crystal  space group  case  theory  result
ordered In0.5Al0.5P  P-4m2  (113) face  r²SCAN  surface energy 1.02 J/m²
Cu3IrLa2  Pmmn  (011) face  r²SCAN  vacuum work function 3.23 eV